DFT results

r2SCAN-D4//PBE0-D3(BJ) run on gas-phase reaction Ti(NMe2)3(OtBu) → Ti(NMe2)3 + OtBu (remark: not checked against measurements) finished: bond dissociation enthalpy (BDE) at 298 K = 445.1 kJ mol⁻¹
CCSD(T)//PBE0-D3(BJ) run on gas-phase reaction Ni(CO)3(N2) → Ni(CO)3 + N2 finished: bond dissociation enthalpy (BDE) at 298 K = 40.9 kJ mol⁻¹
ωB97M-V//PBE0-D3(BJ) run on gas-phase reaction GeCl2(OiPr)2 → GeCl(OiPr)2 + Cl finished: bond dissociation enthalpy (BDE) at 298 K = 391.3 kJ mol⁻¹, ΔG_rxn at 298 K and 1 bar = 347 kJ mol⁻¹, ΔG_rxn at 500 K and 1 bar = 317 kJ mol⁻¹, ΔG_rxn at 700 K and 1 bar = 287 kJ mol⁻¹
ωB97M-V//PBE0-D3(BJ) run on gas-phase reaction TaH → Ta + H (remark: not checked against measurements; spin-orbit coupling is treated only roughly; a ground state's spin is unsure) finished: bond dissociation enthalpy (BDE) at 298 K = 219.3 kJ mol⁻¹, ΔG_rxn at 298 K and 1 bar = 195 kJ mol⁻¹, ΔG_rxn at 500 K and 1 bar = 178 kJ mol⁻¹, ΔG_rxn at 700 K and 1 bar = 160 kJ mol⁻¹
ωB97M-V//PBE0-D3(BJ) run on gas-phase reaction HfPhCl3 → HfCl3 + Ph (remark: not checked against measurements) finished: bond dissociation enthalpy (BDE) at 298 K = 363.3 kJ mol⁻¹, ΔG_rxn at 298 K and 1 bar = 315 kJ mol⁻¹, ΔG_rxn at 500 K and 1 bar = 280 kJ mol⁻¹, ΔG_rxn at 700 K and 1 bar = 245 kJ mol⁻¹
PBE0-D3(BJ) run on the gas-phase reaction SeMe(OMe) → SeMe + OMe (remark: not checked against measurements) finished: bond dissociation enthalpy (BDE) at 298 K = 206.3 kJ mol⁻¹, reaction entropy at 298 K and 1 bar = 150 J/(mol K)
PBE0-D3(BJ) run on gas-phase reaction SiMe3(nPr) → SiMe3 + nPr finished: bond dissociation enthalpy (BDE) at 298 K = 353.6 kJ mol⁻¹, reaction entropy at 298 K and 1 bar = 191 J/(mol K)
ωB97M-V//PBE0-D3(BJ) run on the gas-phase reaction Hf(NMe2)3(OMe) → Hf(NMe2)3 + OMe (remark: not checked against measurements) finished: bond dissociation enthalpy (BDE) at 298 K = 503.1 kJ mol⁻¹, ΔG_rxn at 298 K and 1 bar = 456 kJ mol⁻¹, ΔG_rxn at 500 K and 1 bar = 421 kJ mol⁻¹, ΔG_rxn at 700 K and 1 bar = 386 kJ mol⁻¹